Crystal & Symmetry & Method & Remark & Energy of mixing ΔE$_{mix}$ (reference states: SnO$_2$ and HfO$_2$, both in space group Pbcn) [meV per atom] \\
\hline
orthorhombic HfO$_4$Sn & Pnc2 & r2SCAN+D3(BJ)-ATM & doubtful: it includes the strain energy of another functional's geometry & 14.29 \\